Computed values

| compound | symmetry | case | method | result |
|---|---|---|---|---|
| Sc4Ru3Pd | Cmmm | - | PET-OMat-S (machine-learned potential) | G_H 50.58 GPa; E_VRH 134.5 GPa; VRH Poisson's ratio 0.330; aggregate compressional wave velocity V_P 5.244 km/s; shear sound speed (polycrystalline) 2.642 km/s; Debye temperature derived from elastic moduli 343.8 K |
| Ag2HgGeSe2Te2 | #1 | ordering with P1 symmetry, 50% of pairs unlike | PET-OMat-S (machine-learned potential) | G_H 8.22 GPa; E_VRH 22.49 GPa; highest phonon frequency at q = 0 for the cell used in the calculation 233.0 cm⁻¹; energy relative to the C2 ordering 49.13 meV atom⁻¹; VRH Poisson's ratio 0.368; aggregate compressional wave velocity V_P 2.557 km/s |